Within r²SCAN, the (110) surface of FePt8 (I4/mmm) (11.7 Å film) is found to have a mean distance to the nearest neighbour of 2.686 Å, a distance between the film's outermost nuclei of 9.658 Å and a shortest distance between two atoms of 2.645 Å.